{"compound": "wurtzite ZnO", "space_group": "P63mc", "system": "F on O's site next to S on O's site, charge +1", "method": "r2SCAN", "remark": "such values missed their lab check, which had only other elements", "initial-state Zn 2p binding-energy shift from the perfect crystal (one atom 1.5 Å from the defect's centre) [eV]": 1.37, "initial-state Zn 2p binding-energy shift from the perfect crystal (one atom 2.4 Å from the defect's centre) [eV]": 0.87, "initial-state Zn 2p binding-energy shift from the perfect crystal (one atom 2.6 Å from the defect's centre) [eV]": 0.92, "initial-state Zn 2p binding-energy shift from the perfect crystal (one atom 2.7 Å from the defect's centre) [eV]": 0.93, "initial-state Zn 2p binding-energy shift from the perfect crystal (mean over 2 atoms 3.4 Å from the defect's centre) [eV]": 0.78, "initial-state Zn 2p binding-energy shift from the perfect crystal (one atom 3.6 Å from the defect's centre) [eV]": 0.87}